Q: What does PBEsol give for the Si_Al defect (site 1 of 2) in tetragonal Al2Rh4FeMg in P4/mmm (1 in 8)?
A: The ΔE_sub is -0.03 eV.